{"compound": "HgAg2I4", "space_group": "No. 121", "method": "HSE06", "calculated density [g/cm3]": 5.481, "mean nearest-neighbour distance [Å]": 2.842, "lattice parameter along the a axis [Å]": 6.600, "cell length c [Å]": 12.85, "mean bond length between the Hg site and its 4 nearest neighbours [Å]": 2.834, "observed": "HgAg2I4 (I-4): density = 6.02 g/cm³"}
{"compound": "CaGeI4", "space_group": "No. 12", "method": "r²SCAN+rVV10", "calculated density [g/cm3]": 4.528, "mean nearest-neighbour distance [Å]": 3.032, "lattice parameter along the a axis [Å]": 15.76, "unit-cell parameter b [Å]": 4.340, "cell length c [Å]": 7.575, "conventional unit cell angle β [deg]": 118.5}
{"compound": "SrCdSn2O6", "space_group": "No. 146", "method": "r²SCAN", "calculated density [g/cm3]": 6.890, "mean nearest-neighbour distance [Å]": 2.110, "lattice parameter along the a axis [Å]": 5.644, "cell length c [Å]": 13.98, "mean bond length between the Sr site and its 6 nearest neighbours [Å]": 2.613}
{"compound": "PtNi2Ga3", "space_group": "No. 123", "method": "r²SCAN", "calculated density [g/cm3]": 11.20, "mean nearest-neighbour distance [Å]": 2.530, "lattice parameter along the a axis [Å]": 2.925, "cell length c [Å]": 9.038, "Ga-site bond distance averaged over the first neighbor shell [Å]": 2.696}